Calculated properties

Calculations on a Zn substitutional on Cu in Sc₃Cu₃SiGe₂ (space group No. 157) (1 in 9) with mBEEF yield a mean density of states in a window of roughly ±0.4 eV centred on EF of 0.247 states/eV per atom. Calculations on CaCoS2O8 (space group C2/m) with DFT-PBEsol yield a maximum site-projected spin moment of 2.543 μB. Calculations on the (112̄0) BaRhCu₂ surface (space group No. 166) (6.4 Å film) with DFT-r2SCAN yield a vacuum work function of 3.19 eV. Calculations on bcc Fe (space group No. 229) with TM yield a mean density of states in a window of roughly ±0.4 eV centred on EF of 0.864 states/eV per atom, a spin polarization near the Fermi level of 38.17 % and a maximum site-projected spin moment of 2.104 μB. As measured, it has an ordered moment of 2.175 μB (α, for Fe, 300 K, spin moment).